Calculated properties

- F diffusion along the (11-22)[1-100] symmetric tilt grain boundary in hcp Ru: r2SCAN meta-GGA (remark: this method missed its lab check) interstitial F migration energy along [1-100] 1.40 eV, interstitial F migration energy along [11-2-3] 0.67 eV